Calculated properties

Task: estimate the PBEsol result for Zn2AlInP2S2 (R3m) (1 + 1 superlattice).
Answer: crystal density 3.911 g/cc, mean nearest-neighbour distance 2.348 Å, unit-cell edge length a 3.919 Å, c 38.17 Å, mean In–neighbor distance (4 nearest neighbors) 2.470 Å and mean Al–neighbor distance (4 nearest neighbors) 2.357 Å

Q: What does PBEsol+D3(BJ) give for a sheet of indium(II) sulfide?
A: The electron affinity χ is 4.51 eV.

Task: estimate the PBE+D3(BJ) result for a sheet of BiSbSTe₂ (180°-twisted bilayer, Te-on-Te stacking).
Answer: bilayer E_bind per unit area 0.392 J/m²

Q: What does PET-MAD-S 1.6 (machine-learned potential) give for ordered Ga₀.₇₅Al₀.₂₅Sb₀.₅As₀.₅ (Pmm2) (periodic 2/2 multilayer)?
A: The Debye temperature Θ_D from the average sound velocity is 294.2 K.

Task: estimate the PBEsol result for InGaAlAs₃ (Pm) (periodic 1/1 multilayer).
Answer: ΔE_f -0.30 eV/atom

Q: What does PBE+D3(BJ) give for MoTaSe₄ (P6̄m2)?
A: The V/N is 20.5 Å^3/atom.

Q: What does LDA give for L10 PdPt (P4/mmm) (1 + 1 superlattice) (remark: doubtful)?
A: The mean density of states in a window of roughly ±0.4 eV centred on E_F is 1.482 states/eV per atom.

Task: estimate the PBE result for Co₂PtCu (P2/m).
Answer: net magnetization 0.94 μ_B/atom